First-principles data

| Formula | System | Theory | Remark | Electric quadrupole coupling constant C_Q of the O-17 nucleus [MHz] | Quadrupole asymmetry parameter η |
|---|---|---|---|---|---|
| InGaZnO4 quenched into the amorphous state at 270 K ps⁻¹ | O atom (bonded to 1 In and 2 Ga; 2.84 Å from the defect) at interstitial H (charge +1; as a hydroxyl; nearest metals Ga at 2.5 Å, Zn at 2.5 Å, Ga at 2.7 Å, Ga at 3.4 Å and In at 3.4 Å) | r²SCAN | such values missed their lab check; a learned potential made the glass | 5.16 | 0.70 |